Formula	Symmetry	Method	Calculated density [g/cm³]	ΔE vs. competing phases [meV/atom]	Cohesive energy (E_coh) [eV per atom]
Mg4VO5	R-3m, No. 166	DFT (r2SCAN)	4.04	7	5.40